{"formula": "Ru5MoSi4", "sg": "P4/mmm, tetragonal", "xc": "HSE06 hybrid DFT", "formation energy [eV per atom]": -0.70}
{"formula": "AgPt4Ca2Sb3", "sg": "P-4m2, tetragonal", "xc": "PET-OMat-S (machine-learned potential)", "formation energy [eV per atom]": -0.64}
{"formula": "SnTl4Se8", "sg": "R3m, rhombohedral", "xc": "r2SCAN meta-GGA", "formation energy [eV per atom]": -0.20}
{"formula": "SnCdO3", "sg": "R32, rhombohedral", "xc": "DFT (PBEsol)", "formation energy [eV per atom]": -1.48}
{"formula": "ordered Cs1.5Na1.5Sb", "sg": "P3m1, trigonal", "xc": "HSE06 hybrid DFT", "formation energy [eV per atom]": -0.44}
{"formula": "K2SeCl4I2", "sg": "I4/mmm, tetragonal", "xc": "DFT (PBEsol)", "formation energy [eV per atom]": -1.05}
{"formula": "Pb4Au4YLa3", "sg": "C2/m, monoclinic", "xc": "DFT (PBEsol)", "formation energy [eV per atom]": -0.65}
{"formula": "SnCaAg2O4", "sg": "P2/m, monoclinic", "xc": "DFT (PBEsol)", "formation energy [eV per atom]": -1.37}
{"formula": "TaRb2FrTe4", "sg": "I-42m, tetragonal", "xc": "SOGGA11", "formation energy [eV per atom]": -0.83}
{"formula": "Ir2Pd3RuSi3", "sg": "Ima2, orthorhombic", "xc": "r2SCAN meta-GGA", "formation energy [eV per atom]": -0.51}
{"formula": "PdPt4FeSb", "sg": "P4/mmm, tetragonal", "xc": "DFT (PBEsol)", "formation energy [eV per atom]": -0.23}
{"formula": "C8H5ClN4", "sg": "P-1, triclinic", "xc": "HSE06+D3(BJ)", "remark": "doubtful: it includes the strain energy of another functional's geometry", "formation energy [eV per atom]": 0.02}